Relaxed structures from a DFT study of interstitial Mg at the threading edge (a-type) dislocation in AlN (P63mc)

They can include metastable forms and reference structures, such as a clean host or a free molecule. Learned potentials proposed many of the starting structures, and made any amorphous part.

The defect in the dipole's cell (Al340MgN340, charge +2), relaxed in r2SCAN:
681
Lattice="26.4386 0 -0.0002 1.6211 26.9622 -0.0001 0 0 9.9566" pbc="T T T"
Al 20.707 13.574 0.004
Al 22.205 16.162 0.023
Al 19.316 16.43 0.017
Al 16.403 16.686 0.007
Al 18.027 19.342 0.041
Al 15.051 19.527 0.006
Al 16.823 22.152 0.005
Al 22.164 24.447 0.003
Al 18.711 24.718 0.006
Al 20.951 18.977 0.067
Al 19.857 22.085 0.074
N 6.208 8.756 1.85
N 8.981 9.063 1.815
N 23.609 18.912 1.826
N 24.418 21.892 1.833
N 22.177 0.144 1.904
N 18.904 0.183 1.907
N 25.495 0.273 1.895
N 2.381 0.446 1.891
N 15.568 0.386 1.902
N 5.693 0.612 1.894
N 12.256 0.579 1.901
N 8.974 0.678 1.898
N 20.56 2.816 1.896
N 23.794 2.828 1.895
N 0.636 2.943 1.893
N 17.313 2.899 1.899
N 3.954 3.116 1.893
N 14.005 3.086 1.899
N 7.31 3.318 1.897
N 10.655 3.306 1.899
N 19.001 5.514 1.893
N 22.179 5.476 1.89
N 25.367 5.519 1.89
N 2.158 5.65 1.893
N 15.795 5.635 1.898
N 5.457 5.871 1.901
N 12.51 5.86 1.903
N 8.984 6.251 1.929
N 20.654 8.183 1.885
N 23.718 8.179 1.882
N 17.612 8.281 1.885
N 26.772 8.272 1.879
N 3.334 8.463 1.874
N 14.625 8.465 1.88
N 11.752 8.75 1.853
N 22.189 10.875 1.879
N 25.176 10.93 1.874
N 19.209 10.95 1.883
N 1.685 11.114 1.872
N 16.271 11.138 1.882
N 4.587 11.372 1.865
N 13.371 11.377 1.872
N 7.484 11.621 1.851
N 10.478 11.621 1.853
N 20.717 13.603 1.882
N 23.671 13.58 1.871
N 17.803 13.809 1.887
N 26.596 13.761 1.869
N 3.057 14.023 1.869
N 14.897 14.041 1.883
N 5.986 14.235 1.863
N 11.973 14.241 1.87
N 8.98 14.309 1.863
N 22.2 16.219 1.883
N 25.099 16.368 1.857
N 19.315 16.454 1.9
N 1.533 16.682 1.871
N 16.418 16.715 1.898
N 4.477 16.879 1.868
N 13.477 16.894 1.883
N 7.471 16.982 1.869
N 10.485 16.987 1.874
N 20.868 19.053 1.892
N 26.382 19.337 1.873
N 18.011 19.375 1.922
N 2.901 19.521 1.868
N 15.049 19.546 1.894
N 5.92 19.636 1.873
N 8.975 19.682 1.877
N 12.029 19.651 1.884
N 19.929 21.988 1.893
N 16.817 22.149 1.904
N 27.558 22.112 1.854
N 4.241 22.236 1.877
N 7.393 22.324 1.883
N 10.543 22.34 1.888
N 13.687 22.277 1.896
N 22.153 24.377 1.929
N 25.564 24.566 1.9
N 18.728 24.664 1.915
N 2.456 24.759 1.887
N 15.434 24.843 1.905
N 5.727 24.903 1.888
N 8.965 24.983 1.892
N 12.189 24.963 1.897
Al 26.152 21.129 2.442
Al 18.925 2.011 2.477
Al 22.177 1.969 2.475
Al 25.461 2.073 2.474
Al 2.332 2.237 2.473
Al 15.618 2.19 2.477
Al 5.662 2.414 2.473
Al 12.292 2.388 2.476
Al 8.978 2.493 2.474
Al 20.582 4.621 2.477
Al 23.781 4.631 2.475
Al 0.572 4.736 2.475
Al 17.373 4.705 2.478
Al 3.848 4.902 2.477
Al 14.109 4.88 2.48
Al 7.209 5.109 2.496
Al 10.757 5.1 2.498
Al 19.101 7.311 2.482
Al 22.185 7.271 2.479
Al 25.276 7.314 2.478
Al 1.908 7.438 2.479
Al 16.046 7.43 2.483
Al 4.905 7.632 2.48
Al 13.056 7.625 2.483
Al 7.724 7.939 2.487
Al 10.233 7.931 2.487
Al 20.679 9.969 2.483
Al 23.7 9.964 2.479
Al 17.682 10.072 2.484
Al 26.707 10.061 2.476
Al 3.223 10.255 2.473
Al 14.737 10.262 2.479
Al 6.119 10.527 2.468
Al 11.84 10.523 2.472
Al 8.98 10.759 2.467
Al 22.19 12.643 2.484
Al 19.205 12.725 2.488
Al 25.184 12.703 2.476
Al 1.685 12.9 2.471
Al 16.277 12.928 2.483
Al 4.588 13.155 2.469
Al 13.37 13.161 2.478
Al 7.5 13.367 2.472
Al 10.459 13.368 2.474
Al 23.693 15.327 2.482
Al 20.698 15.353 2.497
Al 26.625 15.53 2.471
Al 17.784 15.587 2.491
Al 3.072 15.81 2.469
Al 14.884 15.828 2.486
Al 6.002 16.004 2.471
Al 11.952 16.011 2.479
Al 8.978 16.074 2.474
Al 22.193 17.942 2.492
Al 25.121 18.1 2.465
Al 19.347 18.224 2.49
Al 1.502 18.47 2.468
Al 16.459 18.502 2.502
Al 4.449 18.659 2.468
Al 13.5 18.675 2.484
Al 7.46 18.759 2.471
Al 10.49 18.764 2.476
Al 18.287 21.16 2.465
Al 2.731 21.298 2.461
Al 15.197 21.328 2.483
Al 5.844 21.418 2.466
Al 12.089 21.435 2.477
Al 8.969 21.465 2.472
Al 20.337 23.737 2.474
Al 23.958 23.656 2.468
Al 17.014 23.94 2.481
Al 27.305 23.882 2.46
Al 4.134 24.021 2.464
Al 7.364 24.113 2.469
Al 10.566 24.131 2.474
Al 13.771 24.07 2.478
Al 22.16 26.258 2.477
Al 25.495 26.37 2.473
Al 2.386 26.544 2.47
Al 18.806 26.468 2.476
Al 15.486 26.646 2.478
Al 5.692 26.696 2.469
Al 8.964 26.783 2.472
Al 12.211 26.766 2.475
Al 23.665 20.494 2.614
Mg 21.086 20.757 2.886
N 22.854 20.667 4.23
N 7.694 7.845 4.338
N 10.266 7.84 4.339
N 6.123 10.499 4.348
N 8.981 10.729 4.324
N 7.508 13.349 4.346
N 10.452 13.349 4.349
N 25.019 18.167 4.338
N 18.922 2.024 4.389
N 22.176 1.98 4.387
N 25.457 2.091 4.382
N 15.62 2.209 4.388
N 2.328 2.26 4.382
N 5.664 2.438 4.387
N 12.293 2.407 4.391
N 8.98 2.512 4.389
N 20.583 4.63 4.381
N 23.78 4.643 4.379
N 17.377 4.716 4.383
N 0.567 4.752 4.378
N 3.841 4.922 4.382
N 14.116 4.896 4.386
N 7.224 5.139 4.391
N 10.746 5.128 4.392
N 19.106 7.31 4.374
N 22.185 7.274 4.372
N 25.271 7.316 4.369
N 1.892 7.433 4.365
N 16.061 7.421 4.371
N 4.872 7.608 4.358
N 13.089 7.599 4.362
N 20.676 9.964 4.371
N 23.701 9.961 4.367
N 17.677 10.06 4.371
N 26.71 10.053 4.363
N 3.226 10.24 4.36
N 14.733 10.243 4.368
N 11.837 10.495 4.352
N 22.188 12.641 4.369
N 19.191 12.714 4.373
N 25.192 12.696 4.36
N 1.693 12.891 4.359
N 16.263 12.911 4.373
N 4.601 13.136 4.355
N 13.358 13.142 4.365
N 20.681 15.34 4.377
N 23.699 15.322 4.357
N 26.614 15.542 4.357
N 17.769 15.573 4.381
N 3.075 15.795 4.357
N 14.878 15.814 4.376
N 6.007 15.992 4.355
N 11.947 15.998 4.364
N 8.978 16.064 4.357
N 22.174 17.896 4.357
N 19.344 18.214 4.386
N 1.459 18.458 4.356
N 16.483 18.495 4.395
N 4.431 18.652 4.36
N 13.511 18.667 4.378
N 7.455 18.756 4.364
N 10.492 18.76 4.369
N 18.416 21.133 4.392
N 25.898 21.087 4.357
N 2.654 21.296 4.373
N 15.24 21.324 4.393
N 5.821 21.422 4.372
N 12.104 21.438 4.382
N 8.969 21.47 4.375
N 20.368 23.705 4.399
N 23.901 23.652 4.393
N 17.043 23.931 4.404
N 27.264 23.868 4.378
N 4.117 24.03 4.377
N 7.361 24.126 4.378
N 10.572 24.142 4.383
N 13.786 24.077 4.391
N 22.148 26.264 4.399
N 25.483 26.379 4.389
N 18.812 26.485 4.39
N 2.376 26.559 4.382
N 5.69 26.716 4.382
N 15.494 26.657 4.393
N 8.966 26.801 4.384
N 12.216 26.781 4.388
Al 5.442 5.881 4.936
Al 12.519 5.869 4.939
Al 8.978 6.31 4.857
Al 8.981 9.003 4.937
Al 18.901 0.232 4.969
Al 22.184 0.183 4.964
Al 25.499 0.305 4.962
Al 15.557 0.428 4.97
Al 2.383 0.475 4.961
Al 5.693 0.637 4.96
Al 12.248 0.607 4.965
Al 8.971 0.7 4.961
Al 20.561 2.844 4.964
Al 17.309 2.931 4.964
Al 23.8 2.856 4.961
Al 0.638 2.972 4.959
Al 3.953 3.144 4.957
Al 14.001 3.117 4.961
Al 7.309 3.346 4.952
Al 10.651 3.335 4.953
Al 19.005 5.527 4.962
Al 22.181 5.489 4.962
Al 25.366 5.534 4.959
Al 15.802 5.649 4.957
Al 2.15 5.664 4.953
Al 20.655 8.179 4.968
Al 23.719 8.177 4.965
Al 17.613 8.271 4.968
Al 26.772 8.267 4.962
Al 3.329 8.449 4.96
Al 14.628 8.448 4.966
Al 6.213 8.719 4.951
Al 11.747 8.713 4.954
Al 19.199 10.929 4.974
Al 22.19 10.861 4.972
Al 25.186 10.916 4.966
Al 1.697 11.097 4.962
Al 16.256 11.112 4.971
Al 4.602 11.346 4.957
Al 13.355 11.35 4.964
Al 7.496 11.589 4.956
Al 10.464 11.589 4.958
Al 20.705 13.569 4.984
Al 23.683 13.556 4.974
Al 26.61 13.748 4.964
Al 17.78 13.773 4.981
Al 3.08 13.996 4.959
Al 14.873 14.012 4.972
Al 6.002 14.211 4.958
Al 11.954 14.216 4.965
Al 8.979 14.29 4.959
Al 22.204 16.155 4.985
Al 19.284 16.388 4.999
Al 25.093 16.379 4.97
Al 1.551 16.653 4.961
Al 16.393 16.683 4.987
Al 4.489 16.858 4.96
Al 13.458 16.871 4.975
Al 7.474 16.968 4.961
Al 10.477 16.972 4.966
Al 23.5 18.972 4.989
Al 18.017 19.339 5.018
Al 26.35 19.297 4.96
Al 2.883 19.501 4.962
Al 15.045 19.526 4.989
Al 5.914 19.628 4.962
Al 12.024 19.642 4.973
Al 8.971 19.677 4.965
Al 24.174 21.88 4.992
Al 27.455 22.088 4.966
Al 4.214 22.241 4.962
Al 16.82 22.15 4.998
Al 7.386 22.331 4.963
Al 10.541 22.346 4.968
Al 13.687 22.283 4.978
Al 22.158 24.45 4.978
Al 25.555 24.589 4.964
Al 18.703 24.732 4.987
Al 2.448 24.774 4.961
Al 5.725 24.922 4.961
Al 15.423 24.868 4.978
Al 8.963 25.001 4.963
Al 12.184 24.981 4.968
Al 20.845 18.733 5.21
Al 19.755 22.158 5.206
N 11.753 8.75 6.832
N 6.208 8.755 6.828
N 8.981 9.063 6.793
N 4.587 11.372 6.843
N 7.484 11.621 6.829
N 10.478 11.621 6.832
N 23.671 13.583 6.848
N 26.59 13.773 6.848
N 3.057 14.024 6.847
N 5.985 14.235 6.842
N 11.973 14.241 6.849
N 8.98 14.309 6.842
N 22.2 16.211 6.842
N 25.082 16.404 6.845
N 1.532 16.682 6.848
N 4.475 16.879 6.846
N 7.47 16.982 6.848
N 23.558 18.991 6.834
N 26.365 19.324 6.837
N 2.886 19.514 6.845
N 22.174 0.145 6.881
N 18.902 0.19 6.886
N 25.486 0.261 6.874
N 2.375 0.438 6.87
N 15.571 0.383 6.881
N 5.69 0.609 6.873
N 12.258 0.576 6.879
N 8.974 0.676 6.877
N 20.56 2.817 6.875
N 23.794 2.827 6.873
N 0.633 2.939 6.871
N 17.312 2.901 6.878
N 3.951 3.113 6.872
N 14.006 3.085 6.877
N 7.309 3.317 6.876
N 10.655 3.305 6.878
N 19.001 5.515 6.872
N 22.179 5.476 6.869
N 25.367 5.519 6.868
N 2.157 5.649 6.871
N 15.795 5.636 6.876
N 5.455 5.87 6.879
N 12.51 5.86 6.882
N 8.984 6.251 6.907
N 20.655 8.184 6.863
N 23.718 8.18 6.86
N 17.612 8.282 6.864
N 26.772 8.273 6.858
N 3.334 8.464 6.852
N 14.625 8.467 6.859
N 22.189 10.878 6.857
N 25.176 10.933 6.852
N 19.21 10.953 6.861
N 1.683 11.118 6.85
N 16.273 11.143 6.861
N 13.372 11.378 6.85
N 20.717 13.607 6.86
N 17.81 13.823 6.869
N 14.899 14.043 6.861
N 19.336 16.498 6.881
N 16.424 16.717 6.874
N 13.48 16.894 6.862
N 10.486 16.987 6.852
N 20.946 19.129 6.949
N 18.037 19.373 6.893
N 15.061 19.543 6.875
N 5.914 19.634 6.851
N 8.974 19.681 6.856
N 12.033 19.65 6.863
N 24.113 21.807 6.885
N 16.865 22.124 6.891
N 27.432 22.063 6.86
N 4.207 22.226 6.858
N 7.385 22.321 6.862
N 10.544 22.338 6.867
N 13.699 22.273 6.875
N 22.138 24.401 6.902
N 25.526 24.531 6.879
N 2.434 24.736 6.867
N 18.742 24.659 6.89
N 15.442 24.834 6.884
N 5.719 24.896 6.867
N 8.963 24.981 6.87
N 12.192 24.96 6.876
N 19.99 21.972 6.951
Al 6.119 10.526 7.447
Al 11.841 10.524 7.45
Al 8.98 10.759 7.445
Al 1.681 12.906 7.449
Al 4.587 13.155 7.447
Al 7.5 13.367 7.45
Al 26.612 15.55 7.448
Al 3.068 15.811 7.448
Al 6.001 16.005 7.449
Al 25.067 18.166 7.447
Al 1.478 18.471 7.445
Al 4.439 18.66 7.446
Al 7.456 18.76 7.449
Al 25.927 21.066 7.433
Al 2.671 21.288 7.433
Al 5.827 21.416 7.443
Al 8.966 21.464 7.449
Al 27.269 23.851 7.441
Al 4.122 24.012 7.444
Al 7.36 24.11 7.447
Al 25.481 26.35 7.45
Al 2.377 26.53 7.447
Al 5.689 26.691 7.447
Al 8.963 26.781 7.45
Al 18.924 2.013 7.456
Al 22.177 1.968 7.454
Al 25.457 2.065 7.452
Al 2.328 2.232 7.451
Al 15.619 2.188 7.456
Al 5.66 2.412 7.451
Al 12.293 2.386 7.455
Al 8.978 2.492 7.453
Al 20.582 4.622 7.456
Al 23.782 4.63 7.454
Al 0.571 4.733 7.453
Al 17.372 4.706 7.457
Al 3.847 4.9 7.455
Al 14.109 4.88 7.458
Al 7.208 5.108 7.474
Al 10.757 5.099 7.476
Al 19.101 7.312 7.46
Al 22.186 7.272 7.458
Al 25.276 7.314 7.456
Al 1.907 7.438 7.457
Al 16.046 7.431 7.462
Al 4.904 7.632 7.458
Al 13.056 7.626 7.462
Al 7.724 7.939 7.466
Al 10.234 7.932 7.465
Al 20.679 9.97 7.461
Al 23.7 9.965 7.458
Al 17.683 10.074 7.463
Al 26.706 10.062 7.454
Al 3.222 10.257 7.451
Al 14.738 10.265 7.458
Al 22.191 12.646 7.463
Al 19.206 12.729 7.468
Al 25.183 12.705 7.455
Al 16.281 12.936 7.463
Al 13.372 13.162 7.456
Al 10.459 13.368 7.453
Al 23.694 15.33 7.462
Al 20.701 15.359 7.479
Al 17.8 15.61 7.475
Al 14.89 15.83 7.465
Al 11.955 16.011 7.458
Al 8.978 16.075 7.452
Al 22.219 17.912 7.499
Al 19.395 18.288 7.526
Al 16.481 18.505 7.478
Al 13.508 18.675 7.463
Al 10.491 18.765 7.454
Al 22.78 20.546 7.501
Al 18.392 21.138 7.488
Al 15.222 21.325 7.462
Al 12.094 21.434 7.456
Al 23.889 23.632 7.457
Al 20.37 23.706 7.485
Al 17.032 23.926 7.459
Al 10.567 24.129 7.452
Al 13.776 24.066 7.458
Al 22.154 26.263 7.457
Al 18.811 26.462 7.457
Al 15.49 26.64 7.456
Al 12.213 26.764 7.453
N 25.271 7.315 9.347
N 1.892 7.432 9.343
N 16.062 7.421 9.349
N 4.873 7.607 9.336
N 13.09 7.599 9.34
N 7.694 7.845 9.316
N 10.267 7.84 9.317
N 20.676 9.964 9.349
N 23.701 9.961 9.345
N 17.678 10.061 9.35
N 26.71 10.052 9.341
N 3.227 10.239 9.337
N 14.735 10.246 9.346
N 6.124 10.498 9.326
N 11.838 10.496 9.331
N 8.981 10.729 9.302
N 22.188 12.64 9.347
N 25.193 12.694 9.338
N 1.695 12.889 9.337
N 4.601 13.136 9.334
N 13.361 13.143 9.343
N 7.509 13.348 9.324
N 10.453 13.349 9.327
N 23.697 15.317 9.338
N 26.621 15.535 9.332
N 3.078 15.794 9.337
N 6.009 15.992 9.333
N 11.95 15.998 9.342
N 8.98 16.064 9.335
N 22.207 17.873 9.346
N 25.055 18.152 9.32
N 1.469 18.459 9.337
N 4.436 18.652 9.338
N 7.458 18.756 9.341
N 10.495 18.76 9.347
N 25.914 21.08 9.343
N 2.663 21.294 9.34
N 5.824 21.422 9.347
N 18.922 2.023 9.368
N 22.177 1.98 9.365
N 25.457 2.09 9.36
N 15.62 2.208 9.366
N 2.328 2.26 9.359
N 5.664 2.438 9.365
N 12.293 2.407 9.369
N 8.98 2.512 9.367
N 20.583 4.63 9.359
N 23.78 4.643 9.357
N 17.377 4.716 9.362
N 0.566 4.752 9.356
N 3.841 4.922 9.36
N 14.116 4.896 9.364
N 7.224 5.139 9.369
N 10.746 5.128 9.37
N 19.106 7.31 9.352
N 22.185 7.273 9.351
N 19.194 12.716 9.352
N 16.269 12.918 9.351
N 20.689 15.344 9.356
N 17.793 15.593 9.361
N 14.886 15.815 9.355
N 19.393 18.256 9.393
N 16.495 18.495 9.371
N 13.515 18.667 9.356
N 22.757 20.617 9.38
N 18.385 21.134 9.404
N 15.237 21.326 9.37
N 12.104 21.438 9.359
N 8.969 21.47 9.352
N 23.892 23.642 9.382
N 20.371 23.737 9.405
N 17.043 23.935 9.381
N 27.264 23.872 9.355
N 4.118 24.031 9.355
N 7.361 24.126 9.356
N 10.572 24.142 9.361
N 13.786 24.077 9.369
N 22.152 26.265 9.382
N 25.481 26.374 9.364
N 18.812 26.481 9.372
N 2.376 26.559 9.358
N 5.69 26.717 9.359
N 15.494 26.658 9.37
N 8.966 26.801 9.362
N 12.216 26.781 9.366
Al 8.978 6.31 9.835
Al 18.901 0.228 9.946
Al 22.185 0.182 9.942
Al 25.499 0.303 9.938
Al 15.558 0.425 9.947
Al 2.383 0.476 9.938
Al 5.694 0.637 9.937
Al 12.248 0.607 9.943
Al 8.971 0.7 9.939
Al 20.562 2.842 9.942
Al 17.309 2.93 9.942
Al 23.8 2.856 9.939
Al 0.638 2.971 9.937
Al 3.953 3.144 9.935
Al 14.001 3.117 9.939
Al 7.309 3.346 9.93
Al 10.651 3.335 9.931
Al 19.005 5.527 9.941
Al 22.181 5.489 9.94
Al 25.366 5.534 9.937
Al 15.802 5.649 9.935
Al 2.15 5.664 9.931
Al 5.443 5.881 9.914
Al 12.519 5.87 9.917
Al 20.655 8.179 9.946
Al 23.719 8.176 9.943
Al 17.613 8.272 9.946
Al 26.772 8.266 9.94
Al 3.33 8.448 9.938
Al 14.629 8.449 9.943
Al 6.213 8.719 9.929
Al 11.747 8.713 9.932
Al 8.981 9.003 9.915
Al 25.186 10.915 9.944
Al 1.698 11.096 9.939
Al 16.259 11.116 9.948
Al 4.603 11.346 9.935
Al 13.356 11.35 9.942
Al 7.496 11.589 9.934
Al 10.465 11.589 9.936
Al 26.613 13.744 9.939
Al 3.08 13.995 9.936
Al 6.003 14.211 9.936
Al 11.955 14.216 9.943
Al 8.979 14.29 9.937
Al 25.099 16.37 9.935
Al 1.552 16.654 9.935
Al 4.49 16.859 9.937
Al 7.475 16.968 9.939
Al 10.479 16.972 9.944
Al 23.539 18.972 9.92
Al 26.362 19.304 9.929
Al 2.89 19.504 9.935
Al 5.917 19.629 9.939
Al 8.973 19.677 9.943
Al 24.182 21.829 9.891
Al 27.466 22.088 9.906
Al 4.219 22.241 9.933
Al 7.387 22.331 9.939
Al 10.541 22.346 9.945
Al 25.554 24.583 9.94
Al 2.449 24.776 9.937
Al 5.726 24.923 9.938
Al 8.964 25.001 9.941
Al 12.184 24.982 9.946
Al 19.2 10.931 9.952
Al 22.19 10.86 9.95
Al 23.683 13.554 9.952
Al 17.788 13.785 9.955
Al 14.876 14.013 9.95
Al 13.463 16.871 9.952
Al 12.026 19.642 9.95
Al 13.687 22.283 9.952
Al 15.425 24.868 9.952
